Simulation summary

Ca3MgIn12 (P4/mmm), neutral Ca vacancy (site 1 of 2), 32-atom cell, from the pure elements by LDA (remark: doubtful: it includes the strain energy of another functional's geometry) => ΔE_f 2.27 eV
(11-20) CaPtAs surface (P-6m2, No. 187), d_slab = 6.3 Å by LDA => electron work function 4.33 eV
C54 RuAl2 by LDA (remark: doubtful: it includes the strain energy of another functional's geometry) => formation energy from the elements -0.70 eV atom⁻¹
BaIr2PdGa4 (R-3m, No. 166), neutral V(Pd), 32 atoms/cell by WC => density of states within about 0.4 eV of the Fermi energy 0.409 states/eV per atom